PBEsol0 predicts that Sr2MnWO6 (P21/c) (remark: not the ground state) has a calculated energy band gap of 3.20 eV.